HSE06 on r2SCAN geometries gives an O atom (bonded to 3 Ga; 2.91 Å from the defect) at an O vacancy (charge +2; the missing O was bonded to 3 Ga; nearest metals Ga at 1.8 Å, Ga at 2.2 Å, Ga at 2.4 Å, Ga at 2.4 Å and Ga at 3.2 Å) in Ga2O3 in the amorphous state (remark: such values missed their lab check; a learned potential made the glass; includes a lasting rearrangement of the glass) a quadrupole coupling C_Q of ¹⁷O of 5.62 MHz.